AsNiTa [P-62m, #189]; HSE06 hybrid DFT; calculated band gap 0.0 eV
Pt7Ag [Fm-3m], on the lattice of Pt7Ni; EAM (force field); lowest zone-center optical phonon frequency (negative if imaginary) 77.85 1/cm